DFT results

## Li3MnPS in P4/nmm, transition: Néel
r²SCAN+rVV10 fit to orders results
Curie-Weiss temperature by the fit to orders: -2959 K

## Sr2Fe2O5 in P4/mmm, transition: Néel
r²SCAN+U fit to orders results
Curie-Weiss temperature by the fit to orders: -1346 K
magnon bandwidth by the fit to orders: 119 meV
magnon speed by the fit to orders: 40.7 km/s

## triclinic RbNaIrO4 in P-1, transition: Néel
r²SCAN fit to orders results
Curie-Weiss temperature by the fit to orders: -843 K
magnon bandwidth by the fit to orders: 86 meV
magnon speed by the fit to orders: 35.3 km/s

## cubic tungsten trifluoride in Pm-3m, transition: Néel
r²SCAN+U fit to orders results
Curie-Weiss temperature by the fit to orders: -438 K
magnon bandwidth by the fit to orders: 74 meV
magnon speed by the fit to orders: 26.5 km/s